Calculated properties

monoclinic scandium carbide ScC2 [#15] / rMS-RPBEl / average DOS within approximately ±0.2 eV of the Fermi level 0.252 states/eV per atom
tetragonal lead zinc osmium oxide Pb2ZnOsO6 [#87] / LDA / average DOS within approximately ±0.2 eV of the Fermi level 0.620 states/eV per atom / maximum spin magnetic moment on a single atom 0.000 μ_B
Ir4AgCu [Amm2] / r²SCAN+rVV10 / average DOS within approximately ±0.2 eV of the Fermi level 1.121 states/eV per atom
Ni3Au2CuSn2 [Pm], +2.4% uniaxial strain along [100], other dimensions held / PBEsol / average DOS within approximately ±0.2 eV of the Fermi level 0.581 states/eV per atom / strain energy per atom 4.839 meV atom⁻¹ / longitudinal stress in uniaxial tension (+) or compression (−) 4.132 GPa